First-principles data

With ωB97M-V with measured sublimation enthalpies, we obtain for the reaction W((CH3)3CN)2(N(CH3)2)2(g) + NH3(g) → W(s) + 5 HCN(g) + 7 CH4(g) (remark: this method missed its lab check) a reaction enthalpy at 298 K of 3.67 eV.